bare RuAl(110), ordered monolayer of the phosphonic acid C6H2F5O3P (R-PO(OH)2 → RPO3H* + ½ H2, R = pentafluorophenyl), 2.66 molecules per nm², 1 per cell
functional: r2SCAN+rVV10 on rev-vdW-DF2 geometries
remark: this kind of calculation missed its lab check; r2SCAN+rVV10's magnetism here may be an artefact; such changes were mostly too negative
change in work function on coating: 0.03 eV

bare tetragonal SrTiO3(001), SrO-ended, ordered monolayer of the phosphonic acid C4H11O3P (R-PO(OH)2 → RPO3H* + H*, R = butyl, H* on a surface anion), Γ = 2.2 molecules nm⁻², 2/cell
functional: optB88-vdW on rev-vdW-DF2 geometries
remark: this kind of calculation missed its lab check; such changes were mostly too negative; protons moved, so the layer isn't quite the equation's product; includes a rearrangement of the surface
change in work function on coating (the step in the vacuum level, with no band bending): 1.90 eV

bare Ti(0001), ordered monolayer of the carboxylic acid C9H18O2 (R-COOH → RCOO* + ½ H2, R = octyl), 3.85 molecules per nm², 2 per cell
functional: rev-vdW-DF2
remark: this kind of calculation missed its lab check; r2SCAN+rVV10's magnetism here may be an artefact; such changes were mostly too negative; a carboxylate has bent over, and binds through its carbon too; without spin, though the layer may be magnetic
change in work function on coating: -1.52 eV

bare Au(111), ordered monolayer of the carboxylic acid C12H24O2 (R-COOH → RCOO* + ½ H2, R = undecyl), 3.92 molecules per nm², 2 per cell
functional: rev-vdW-DF2
remark: this kind of calculation missed its lab check; such changes were mostly too negative; without the herringbone reconstruction
change in work function on coating: -0.67 eV

bare Ag(111), ordered monolayer of the phosphonic acid C11H25O4P (R-PO(OH)2 → RPO3H* + ½ H2, R = 11-hydroxyundecyl), 3.97 molecules per nm², 2 per cell
functional: optB88-vdW on rev-vdW-DF2 geometries
remark: this kind of calculation missed its lab check; such changes were mostly too negative; noisy by about 0.05 eV
change in work function on coating: 0.17 eV

bare TiN(100) surface, ordered monolayer of the alcohol C10H5F17O (R-OH → RO* + ½ H2, R = 1H,1H,2H,2H-perfluorodecyl), Γ = 3.2 molecules nm⁻², 2/cell
functional: BEEF-vdW on rev-vdW-DF2 geometries
remark: this kind of calculation missed its lab check; such changes were mostly too negative
change in work function on coating: 0.96 eV

bare Co(0001), ordered monolayer of the sulfonic acid C6H6O3S (R-SO3H → RSO3* + ½ H2, R = phenyl), 3.17 molecules per nm², 1 per cell
functional: BEEF-vdW on rev-vdW-DF2 geometries
remark: this kind of calculation missed its lab check; such changes were mostly too negative
change in work function on coating: -0.42 eV

adsorbate-free Ni(111) surface, ordered monolayer of the carboxylic acid C11H5F17O2 (R-COOH → RCOO* + ½ H2, R = 1H,1H,2H,2H-perfluorodecyl), Γ = 2.75 molecules nm⁻², 1/cell
functional: optB88-vdW on rev-vdW-DF2 geometries
remark: this kind of calculation missed its lab check; such changes were mostly too negative; noisy by about 0.05 eV
change in work function on coating: 0.40 eV

adsorbate-free Re(0001) surface, ordered monolayer of the thiol C6H6S (R-SH → RS* + ½ H2, R = phenyl), Γ = 3.81 molecules nm⁻², 2/cell
functional: r2SCAN+rVV10 on rev-vdW-DF2 geometries
remark: this kind of calculation missed its lab check; such changes were mostly too negative; a ring has leant over, and binds through its carbons
change in work function on coating: -1.73 eV

adsorbate-free Ir(111) surface, ordered monolayer of the thiol C6H6S (R-SH → RS* + ½ H2, R = phenyl), Γ = 3.93 molecules nm⁻², 2/cell
functional: r2SCAN+rVV10 on rev-vdW-DF2 geometries
remark: this kind of calculation missed its lab check; such changes were mostly too negative
change in work function on coating: -1.87 eV

bare Rh(111), ordered monolayer of the thiol C11H22S (R-SH → RS* + ½ H2, R = undec-10-enyl), 5.36 molecules per nm², 1 per cell
functional: optB88-vdW on rev-vdW-DF2 geometries
remark: this kind of calculation missed its lab check; such changes were mostly too negative; noisy by about 0.05 eV
change in work function on coating: -1.56 eV

m-ZrO2(-111) (hydroxylated, 4.5 bridging OH per nm²), ordered monolayer of the silanetriol C6H8O3Si (O-H* + R-Si(OH)3 → O-Si(OH)2R* + H2O, R = phenyl), Γ = 4.51 molecules nm⁻², 2/cell
functional: optB88-vdW on rev-vdW-DF2 geometries
remark: this kind of calculation missed its lab check; such changes were mostly too negative; the silanes aren't cross-linked; includes a rearrangement of the surface
change in work function on coating (the step in the vacuum level, with no band bending): -0.37 eV